When LiPmTe2 (space group R-3m) is calculated with HSE06 hybrid DFT (remark: 4f levels left out), the computed minimum vertical gap between the valence and conduction bands is 2.63 eV, the computed fundamental gap including spin–orbit effects is 1.10 eV and the computed lowest direct energy gap with spin–orbit effects is 2.37 eV.
When Mg2Pd8Zn (space group P4/mmm) is calculated with r2SCAN meta-GGA, the Mg-site V_zz is -0.07 ×10²¹ V/m², the Mg quadrupolar asymmetry parameter η_Q is 0.00, the magnitude of the Mg quadrupole coupling constant is 0.317 MHz, the highest pure quadrupole resonance frequency of magnesium is 0.095 MHz, the Zn-site V_zz is -1.69 ×10²¹ V/m² and the Zn quadrupolar asymmetry parameter η_Q is 0.00.